DFT results

| Compound | Symmetry | System | Method | Result |
|---|---|---|---|---|
| NbMoSSe3 | P3m1 | - | rev-vdW-DF2 | average DOS within approximately ±0.2 eV of the Fermi level 0.464 states/eV per atom |
| LiZr2NiIn | Cmmm | +1% (001) biaxial strain, out-of-plane dimension fixed | PBE | average distance from each atom to its closest neighbor 2.648 angstrom; smallest first-neighbour distance of zirconium 2.551 angstrom; largest Zr–ligand distance in the first coordination shell 3.518 angstrom |
| Pb2ZrNbO6 | P4/mmm | under biaxial strain of +2% in the (001) plane | PBEsol | average DOS within approximately ±0.2 eV of the Fermi level 0.454 states/eV per atom; E_strained − E_unstrained 11.59 meV atom⁻¹; direction-averaged in-plane stress σip (positive for tension) 6.599 GPa |
| cadmium(II) iodide (CdI2) | - | atomically thin sheet | PBEsol | orientationally averaged effective hole mass (harmonic average) 1.420 m_e; in-plane ⟨Y2D⟩ 24.24 N/m |